{"formula": "amorphous Si3N4 film surface with NH2 and NH site densities of 4.3 and 4.3 nm⁻², respectively", "case": "reaction N-H* + Ru(EtCp)2 → N-Ru(EtCp)* + EtCpH (Ru(EtCp)2 = bis(ethylcyclopentadienyl)ruthenium) at a full inhibitor layer of methanesulfonic acid (bound by MeSO3H + NH2* → CH3SO3* + NH3; 3.4 per nm²), less one molecule per cell,, 1.16 nm² supercell", "xc": "HSE06-D3(BJ)//r2SCAN+rVV10", "remark": "not checked against measurements; a spectator ligand has slipped on or left its metal; an unconfirmed saddle; its edge-sharing tetrahedra may be unusually reactive; one patch of a glass that a learned potential made; the slab has a lower form", "transition-state energy (relative to the separated reactants) [eV]": 2.68, "activation barrier (from the adsorbed state) [eV]": 3.66, "shift of the transition-state energy by the inhibitor (inhibited less uninhibited surface, each at its best site) [eV]": 1.00}
{"formula": "clean W(110) surface", "case": "reaction HfCl4 → HfCl3* + Cl* at a full inhibitor layer of hexanethiol (bound by HexSH → C6H13S* + ½ H2; 6.1 per nm²), less one molecule per cell,, 1.48 nm² supercell", "xc": "optB88-vdW//r2SCAN+rVV10", "remark": "not checked against measurements; from a constrained structure, not a true saddle; the inhibitors move aside, over an unknown barrier; the reference layer relaxed to a lower form; the top may be a constrained point on the way into the layer", "transition-state energy (relative to the separated reactants) [eV]": 1.03, "shift of the transition-state energy by the inhibitor (inhibited less uninhibited surface, each at its best site) [eV]": 3.48}
{"formula": "a-SiO2 (4.1 OH/nm²)", "case": "reaction O-[C3H9Si]* + AlMe2(OiPr) → O-AlMe(OiPr)* + [C3H9Si]Me (AlMe2(OiPr) = isopropoxodimethylaluminium) at a full inhibitor layer of (dimethylamino)trimethylsilane (bound by SiMe3(NMe2) + H* → SiC3H9* + C2H7N; 2.8 per nm²), 1.45 nm² supercell", "xc": "optB88-vdW//r2SCAN+rVV10", "remark": "not checked against measurements; one patch of a glass that a learned potential made; the slab has a lower form", "transition-state energy (relative to the separated reactants) [eV]": 0.77, "activation barrier (from the adsorbed state) [eV]": 1.59, "reaction energy (from the separated reactants to the adsorbed products) [eV]": -1.19, "reaction energy (from the separated reactants to the separated products) [eV]": -0.51}
{"formula": "clean Ru(0001) surface", "case": "reaction HfI4 → HfI3* + I* at a full inhibitor layer of butylphosphonic acid (bound by BuPO3H2 → PC4H10O3* + ½ H2; 5.7 per nm²), less one molecule per cell,, 1.57 nm² supercell", "xc": "r2SCAN+rVV10", "remark": "not checked against measurements; from a constrained structure, not a true saddle; includes a rearrangement of the surface; the inhibitors move aside, over an unknown barrier; the reference layer relaxed to a lower form; the top may be a constrained point on the way into the layer", "transition-state energy (relative to the separated reactants) [eV]": 1.55, "shift of the transition-state energy by the inhibitor (inhibited less uninhibited surface, each at its best site) [eV]": 7.12}
{"formula": "a-HfO2 (6.7 OH/nm²)", "case": "reaction O-H* + Hf(NMe2)4 → O-Hf(NMe2)3* + HNMe2 (Hf(NMe2)4 = tetrakis(dimethylamido)hafnium) at a full inhibitor layer of trimethoxy(propyl)silane (bound by Si(nPr)(OMe)3 + H* → SiC5H13O2* + CH4O; 2.5 per nm²), less one molecule per cell,, 1.19 nm² supercell", "xc": "ωB97M-V//r2SCAN+rVV10", "remark": "not checked against measurements; one patch of a glass that a learned potential made; the top may be a constrained point on the way into the layer", "transition-state energy (relative to the separated reactants) [eV]": -0.47, "shift of the transition-state energy by the inhibitor (inhibited less uninhibited surface, each at its best site) [eV]": 1.65}
{"formula": "a-Al2O3 (7.2 OH/nm²)", "case": "reaction O-H* + Ru(EtCp)2 → O-Ru(EtCp)* + EtCpH (Ru(EtCp)2 = bis(ethylcyclopentadienyl)ruthenium) at a full inhibitor layer of acetylacetone (enol) (bound by Hacac + OH* → C5H7O2* + H2O; 3.6 per nm²), less one molecule per cell,, 1.11 nm² supercell", "xc": "HSE06-D3(BJ)//r2SCAN+rVV10", "remark": "not checked against measurements; an unconfirmed saddle; one patch of a glass that a learned potential made; the slab has a lower form", "transition-state energy (relative to the separated reactants) [eV]": 2.40, "activation barrier (from the adsorbed state) [eV]": 3.17, "shift of the transition-state energy by the inhibitor (inhibited less uninhibited surface, each at its best site) [eV]": 1.45}
{"formula": "bare Cu(111)", "case": "reaction Hf(NMe2)4 → C8H23HfN4* + H* (by C-H scission; Hf(NMe2)4 = tetrakis(dimethylamido)hafnium) at a full inhibitor layer of butanethiol (bound by BuSH → C4H9S* + ½ H2; 6.1 per nm²), less one molecule per cell,, 1.48 nm² cell", "xc": "r2SCAN+rVV10", "remark": "not checked against measurements; a higher saddle may lie on the way", "transition-state energy (relative to the separated reactants) [eV]": 2.40, "activation barrier (from the adsorbed state) [eV]": 3.10}